Simulation summary

GFN1-xTB (tight binding) run on SnGe8Si (space group Cm) finished: lowest zone-centre optic mode frequency (negative when imaginary) = 42.17 cm-1
DFT-LDA run on InAu3Se2 (space group Pmmm) finished: lowest zone-centre optic mode frequency (negative when imaginary) = -104.7 cm-1
GGA-PBE run on FeTeSe (space group Pmn21), +0.75% uniaxial strain along [010] finished: lowest zone-centre optic mode frequency (negative when imaginary) = 121.2 cm-1
GGA-PBEsol run on Al3GaN4 (space group P-43m) finished: lowest zone-centre optic mode frequency (negative when imaginary) = 242.7 cm-1
GGA-PBEsol run on WTi (space group Pm-3m), (001) biaxial strain, ε_∥ = +1%, ε_⊥ = 0 finished: lowest zone-centre optic mode frequency (negative when imaginary) = 236.7 cm-1
PET-OMAD-S (machine-learned potential) run on GaInS2 (space group I222) finished: lowest zone-centre optic mode frequency (negative when imaginary) = -57.90 cm-1
DFT-LDA run on NbTa2N3 (space group R32) (remark: doubtful: differences from other cells or methods may come from unequal k-meshes, smearings or other settings) finished: lowest zone-centre optic mode frequency (negative when imaginary) = 224.3 cm-1
GGA-PBE run on Mg4ZrN4 (space group P-43m), +1.5% biaxial strain in the (001) plane, other dimensions held finished: lowest zone-centre optic mode frequency (negative when imaginary) = 189.2 cm-1, average high-frequency dielectric constant = 5.926